With ωB97X-D3(BJ), we obtain for the reactant complex of the gas-phase abstraction CuI + CH3 → Cu + CH3I (doublet) an entropy with respect to the infinitely separated reactants (298 K, 1 bar) of -114.6 J/(mol K), a r_Cu–C (extra reactant–reactant bond) of 1.93 angstrom, a bond order (Mayer) of the additional Cu···C bonding interaction between the reactants of 0.92, a sum of Hirshfeld atomic charges Σq over the fragment from reactant 1 of 0.10 e and a net spin population on the first reactant fragment of 0.61.

Calculations on low-density amorphous InGaZnO4 (mass density 4.75 g/cm³) containing an O_i defect (at a site where it rests at charge 0 as a peroxide ion, with O bonded to Zn at 2.01 Å, In at 2.25 Å, and O bonded to Ga at 1.90 Å, In at 2.27 Å, Fermi level at the conduction band minimum, against ½O2) with HSE06 (remark: a learned potential made the glass; not checked against measurements, and a related check on crystals missed; a single hole may be bound too weakly; one site in one model; includes a lasting rearrangement of the glass; a lower form of another sort isn't counted) yield a formation energy of the defect in the -1 charge state of 0.10 eV.

Calculations on gaseous TaF4Cl⁺ (doublet, cation of: chlorotetrafluorotantalum) with ωB97X-D3(BJ) yield a Ta partial atomic charge (Hirshfeld) of 1.17 e, a lowest F Hirshfeld atomic charge of -0.13 e, a most positive F net atomic charge by Hirshfeld partitioning of -0.11 e, a Cl partial atomic charge (Hirshfeld) of 0.32 e, a Hirshfeld atomic spin population of tantalum of 0.01 and a lowest Hirshfeld spin population among the fluorine atoms of 0.00.

Calculations on the reaction O-H* + AsH3 → O-AsH2* + H2 on amorphous Si2N2O with 1.7 NH2, 3.4 OH and 3.4 NH per nm² (1.18 nm² cell, gas at 10 Pa) with transition-state theory on optB88-vdW//r²SCAN+rVV10 (remark: r2SCAN+rVV10 missed its lab check on sticking probabilities; its edge-sharing tetrahedra may be unusually reactive; one patch of a glass that a learned potential made; the slab has a lower form; with estimated vibrations) yield a log10 of the forward rate constant from the adsorbed state (s⁻¹) at 250 °C of -10.4.

With r2SCAN, we obtain for an In atom (neighbours O at 2.05, 2.05, 2.14, 2.19 and 2.35 Å; nearest metal Zn at 2.84 Å; 4.97 Å from the defect) at an O vacancy holding one H (charge 0; as H on metal; the missing O was bonded to 1 In and 3 Zn; nearest metals In at 1.9 Å, Zn at 1.9 Å, In at 2.4 Å, In at 2.6 Å and Zn at 3.2 Å) in a-InZnO (In:Zn = 1:2) (remark: a learned potential made the glass; it may ionize in a larger cell; this form is never the stable one in HSE06) a s-orbital spin population in the atom's PAW sphere of 0.001 electrons, a p component of the local spin magnetization in the PAW sphere of 0.001 electrons and a nd↑ − nd↓ in the atom's PAW sphere of 0.000 electrons.

Calculations on an isolated neutral P–Pd atom pair (lowest potential curve found, separated-atom asymptote set to zero) with scalar-relativistic r²SCAN (remark: not checked against measurements) yield an E_int at R = 0.25 Å of 7485.8 eV, an E_int at R = 0.3 Å of 4951.1 eV, an E_int at R = 0.35 Å of 3448.0 eV, an E_int at R = 0.4 Å of 2425.6 eV, an E_int at R = 0.45 Å of 1733.7 eV and an E_int at R = 0.5 Å of 1271.0 eV.

Calculations on NiSi [Pnma] (MnP-type structure, axes b < a < c, in tension along [101], other stresses relaxed) with r2SCAN yield a strain perpendicular to both the pulling direction and [010] at 1% axial extension of 0.4 %, a strain perpendicular to both the pulling direction and [010] at 2.5% axial extension of 0.9 %, a strain perpendicular to both the pulling direction and [010] at 3.1% axial extension of 1.1 % and a strain perpendicular to both the pulling direction and [010] at 3.8% axial extension of 1.4 %.

Calculations on RhF5_ads + AlH3F_ads → RhHF5_ads + AlH2F_ads over Rh(111) with r²SCAN+rVV10//rev-vdW-DF2 (remark: this method puts whole depositions too far uphill; a bond is so stretched that an adsorbate may be little more than its pieces; the slab's lower magnetic state isn't used) yield a reaction energy E_rxn, non-interacting separate adsorbates of 0.83 eV.

With RPBE//rev-vdW-DF2, we obtain for NH2N adsorbed on W(110) (remark: the same calculation in rev-vdW-DF2 missed its lab check) a reaction energy of formation from gaseous NH3 and gaseous H2 of 0.39 eV.

With ωB97M-V/SMD//B3LYP-D4, we obtain for the aqueous cleavage of the Ge-Si bond of Ge(SiH3)(OH)2-SiH3 (a cluster model of SiGe) by acid hydrolysis with H3O⁺ (3 further explicit waters, etchant at 1 mol/L, direct path with no adduct) (remark: this method missed its lab check; probably too high, as the hydronium must stay beside the bond; ωB97M-V's barriers for Ge and SiGe are far above those from measured etch rates) an electronic part (gas phase) of the Gibbs activation barrier at 25 °C of 159.7 kJ mol⁻¹, a continuum solvation term of the activation Gibbs energy ΔG‡ at 25 °C of -31.5 kJ mol⁻¹, a ΔZPE term of the free-energy barrier ΔG‡ at 25 °C of 4.4 kJ mol⁻¹, a thermal enthalpy term in the activation free energy at 25 °C of -7.1 kJ mol⁻¹ and an entropic contribution (−TΔS‡) to the Gibbs free energy of activation at 25 °C of 68.1 kJ mol⁻¹.

With r²SCAN+rVV10, we obtain for a Pca2_1 Hf0.5Zr0.5O2 (001) slab in vacuum (6 cation layers) (polar c axis, alternating Hf and Zr planes, 2 NH3 adsorbed on each surface per 26 Å² cell, surfaces labeled by the as-cut polarization) (remark: not checked against measurements; the film left that phase as it relaxed, and what it became depends on the search) an average M–NH2 distance for NH2 bridging 2 metal centers on the P− side of 2.19 angstrom, a mean atoms-in-molecules (AIM) charge of NH2 shared by 2 cations on the negatively poled face of -0.57 e, an average cation–NH3 bond length for 1-fold coordinated NH3 on the negative polar surface of 2.34 angstrom, an average net Bader charge of 1-fold cation-coordinated NH3 at the negative polar surface of 0.04 e, a ⟨dM–O⟩ for μ_2-O at the negative polar surface of 1.99 angstrom and a ⟨q_Bader⟩ of O bound to 2 cations at the P− face of -1.26 e.

With r²SCAN+rVV10, we obtain for cation–anion codoped Pca2₁ Hf0.5Zr0.5O2 (Y on 3.12% of cation sites, H on 1.56% of anion sites) (stress-free, one Zr16Hf15YO63H SQS, monodomain, 1 = long axis, 3 = polarization direction with fluorite as the nonpolar reference) (remark: not checked against measurements) a d33 of -2.4 pm/V, a d31 of -2.2 pm/V, a d32 of -2.5 pm/V, a d15 of -2.4 pm/V, a d24 of 7.3 pm/V and an effective piezoelectric coefficient d33,f of a clamped film along c of -3.88 pm/V.

With B2GP-PLYP-D3(BJ)//ωB97X-D3(BJ), we obtain for the gas-phase dissociative ionization e⁻ + Ru(PMe3) → Ru + PMe3⁺ + 2 e⁻ (remark: not checked against measurements; spin-contaminated; an atom's spin-orbit lowering may be too small) a thermochemical threshold at 0 K of 9.29 eV.

Calculations on the formation of RuOF3 and HF from RuOF4 and a free H atom via gas-phase abstraction with CCSD(T)//ωB97X-D3(BJ) (remark: the same calculation in ωB97M-V missed its lab check on transition metals' reaction enthalpies) yield a reaction enthalpy ΔHr (298 K) of -278.6 kJ mol⁻¹.

Calculations on the reaction butanal → C4H7O* + H* (as an enolate) on amorphous HfO2 with 6.7 OH per nm² (1.19 nm² cell, gas at 10 Pa) with transition-state theory on optB88-vdW//r²SCAN+rVV10 (remark: r2SCAN+rVV10 missed its lab check on sticking probabilities; a by-product's leaving isn't counted; one patch of a glass that a learned potential made; the product can fall back, so it assumes a further step that takes 1 s) yield a log10 of the net rate per site in s⁻¹ at 150 °C, ignoring competing reactions of -3.6, a log10 of the net rate per site in s⁻¹ at 250 °C, ignoring competing reactions of -5.3, a log10 of the net rate per site in s⁻¹ at 350 °C, ignoring competing reactions of -6.6 and a log10 of the net rate per site in s⁻¹ at 450 °C, ignoring competing reactions of -7.5.

Calculations on interstitial H in amorphous In-Zn oxide (In:Zn = 1:1) (162-atom sample no. 4) with HSE06 (relaxed in HSE06) (remark: a learned potential made the glass; not checked against measurements; the RPA puts such levels lower in energy; corrected for the glass's own relaxation) yield a +1/-1 charge-state transition level measured downward from the CBM (each charge at its preferred site, non-hydride configurations excluded at -1) of -1.19 eV and a +1/-1 transition level depth below the conduction band edge, from the global-minimum site of each charge state of -0.71 eV.

Calculations on O on As's site next to a vacancy of Ga in zinc-blende GaAs [F-43m] (charge -1, spin 1/2, about Cs symmetry, nucleus: Ga with 4 As at 2.43 to 2.48 Å, 2.43 Å from the atom with the most spin, mean of 2 alike) with HSE06 yield a spin density integrated over the atom's Voronoi cell of 0.009 electrons, a s-orbital spin population in the atom's PAW sphere of -0.002 electrons, an integrated p spin density inside the atomic PAW sphere of 0.002 electrons and an atomic d spin population ρd (PAW sphere) of 0.004 electrons.

Calculations on the CHCF/Ir(111) adsorption system with optB88-vdW//rev-vdW-DF2 (remark: the same calculation in rev-vdW-DF2 missed its lab check) yield a surface binding energy of the adsorbate, Eb (negative if bound) of -3.59 eV and a formation energy referenced to gas-phase CH4, HF and H2 of 2.26 eV.

With scalar-relativistic r²SCAN, we obtain for an isolated neutral Ca–Ag atom pair (spin-polarized (unrestricted), lowest state found) a Nα − Nβ at R = 2 Å of 1, a Nα − Nβ at R = 2.2 Å of 1 and a Nα − Nβ at R = 2.4 Å of 1.

With HSE06 on r²SCAN geometries, we obtain for an O atom (bonded to 1 In, 2 Ga and 1 Zn at 1.93 to 2.16 Å) in a-InGaZnO (In:Ga:Zn = 1:3:2) (defect-free quenched configuration #7) (remark: such values missed their lab check; a learned potential made the glass) a ¹⁷O C_Q of -2.18 MHz.

With r²SCAN ΔSCF on r²SCAN+rVV10 geometries, we obtain for a Cl atom (bonded to 2 In of the surface) of the adsorbed product of the step HfCl4 → HfCl3* + Cl* on clean bixbyite In2O3(111) surface (coverage 0.56 × 10¹⁴ cm⁻²) (remark: its lab check passed, but had no case like this; the product may have lower forms) a binding energy Eb of the chlorine 2p3/2 level with respect to the vacuum level of the surface without adsorbates (calibrated to one measured line) of 203.54 eV.

Calculations on Nb3Ga2 [P4/mbm, No. 127] (after r2SCAN structural relaxation) with PBEsol + Boltzmann transport with a constant mean free path (remark: not checked against measurements) yield a three-axis average of the transverse orbital MR at a field-mean free path product of 100 T nm of 1.6 %, a three-axis average of the transverse orbital MR at a field-mean free path product of 1000 T nm of 37 %, a relative resistivity change from orbital motion in a longitudinal magnetic field, averaged over three axes at Bℓ = 100 T nm of 0.53 % and a relative resistivity change from orbital motion in a longitudinal magnetic field, averaged over three axes at Bℓ = 1000 T nm of 7.6 %.

With PBE0-D3(BJ) on r²SCAN+rVV10 geometries, we obtain for one CH4 molecule in hydrogenated amorphous silicon carbonitride (SiCN:H) with 21% H (modelled as Si46N32C26H28) (at one cell's bottleneck, in a ring of 11 Si, 5 C and 6 N atoms, centred 1.82 Å from the nearest atom of the undisturbed glass, closest contact H to H 1.73 Å) (remark: not checked against measurements; the glass is a bond-switching model; for the intact gas, which may also react with the glass) a permeation activation energy EP (maximum along the most favorable pathway through the glass, measured from the free gas) of 0.83 eV.

Calculations on Ga-doped 4H-SiC (P6₃mc, 3.0×10²¹ cm⁻³, 6.25% of C sites substituted) (periodically repeated neutral dopants, h site coordinated by 4 Si, r2SCAN lattice constants of the pristine host, site symmetry 3m, no SOC) with HSE06 on r²SCAN geometries (remark: not checked against measurements; another form is close in energy, and other methods may prefer it; the valence band edge is ill-defined) yield a calculated mean energy of the majority-spin Ga p level in the gap (above the valence band edge) of 0.62 eV, a calculated bottom of the majority-spin Ga p level in the gap (above the valence band edge) of 0.44 eV, a calculated top of the majority-spin Ga p level in the gap (above the valence band edge) of 0.77 eV, an electron occupancy of the spin-up (majority) Ga p level in the gap of 100 % and a share on Ga of the majority-spin Ga p level in the gap of 33 %.

Calculations on AlCl3/Ge(100)-p(2×2), clean surface with buckled dimers (non-dissociative adsorption, θ = 0.78 nm⁻²) with rev-vdW-DF2//r²SCAN+rVV10 (remark: the same calculation in r2SCAN+rVV10 missed its lab check) yield an adsorption energy E_ads, with ½ E(Al2Cl6) as the adsorbate reference of -0.92 eV.

Calculations on the polar Pca2₁ phase of ZrO2 with 6.25 cat.% Ge (film orientation (001), biaxial strain -2%, one Zr30Ge2O64 SQS, switching path: uniform, via tetragonal) with r²SCAN+rVV10 yield an average relative displacement of anions and cations on polarization reversal of 0.527 angstrom and a path-averaged dynamical charge of the anion of -2.01 e.

With ωB97M-V/SMD//B3LYP-D4 with no outer waters, we obtain for the reaction of [ReO2F2(OH)(H2O)] with HF in water to give [ReO2F3(H2O)] and H2O (remark: not checked against measurements, and ωB97M-V/SMD's mean absolute error on binding constants is 8.1 log units) a log10 equilibrium constant (25 °C) of 0.6 and a ΔG°_rxn(25 °C) of -3.4 kJ mol⁻¹.

With harmonic transition-state theory on RPBE//rev-vdW-DF2, we obtain for the reaction SiN(CH3)2* + H* → HN(CH3)2* + Si* on Si-terminated IrSi(011) (axes b < a < c) a log10 of the site-normalized forward rate constant in s⁻¹ at unit coverages, 200 °C of 4.4, a log10 of the site-normalized forward rate constant in s⁻¹ at unit coverages, 300 °C of 6.0, a log10 of the site-normalized forward rate constant in s⁻¹ at unit coverages, 400 °C of 7.1 and a log10(k_rev/s⁻¹) at 300 °C, per site at unit coverages of 3.5.

Calculations on NaCl-type ZnO with Mg substituting 66.7% of the cations (zero external stress, random alloy modelled by one Mg32Zn16O48 SQS) with LDA (remark: the same calculation in r2SCAN+rVV10 missed its lab check) yield an energy relative to the wurtzite phase of -116.6 meV per formula unit.

With ωB97M-V//PBE0-D3(BJ), we obtain for the gas-phase reaction CH3CH(CH3)CH3 → CH3CHCH3 + CH3 a heat of reaction, ΔH, at 298 K of 367.6 kJ mol⁻¹.

With r²SCAN-D4/SMD//B3LYP-D4, we obtain for the aqueous cleavage of the Si-O bond of Si(CH2Cl)(OH)2-OSiH3 (a cluster model of a low-k film or a silane's monolayer) by OH⁻ (3 further explicit waters, etchant at 1 mol/L, associative path) (remark: this method missed its lab check) a free energy of the pre-reaction complex with respect to the isolated reactants at 25 °C of -18.5 kJ mol⁻¹, a first transition-state free energy with respect to infinitely separated reactants (silicon–oxygen bond formation and hydrogen transfer, 25 °C) of 36.6 kJ mol⁻¹, a ΔG(separated reactants → intermediate adduct) at 25 °C of 5.8 kJ mol⁻¹, a Gibbs energy of the Si–O cleavage transition state (TS2) at 25 °C measured from the reactants at infinite separation of 27.5 kJ mol⁻¹ and a Gibbs free energy of the product complex relative to the separated reactants at 25 °C of -25.4 kJ mol⁻¹.

Calculations on the entrance-channel complex of the gas-phase WO2Cl2 + HCOOH → WO2(HCOO)Cl + HCl protolysis (calculated as a singlet) with ωB97M-V//ωB97X-D3(BJ) (remark: not checked against measurements) yield a relative enthalpy at 298 K (vs. separated reactants) of -63.2 kJ mol⁻¹.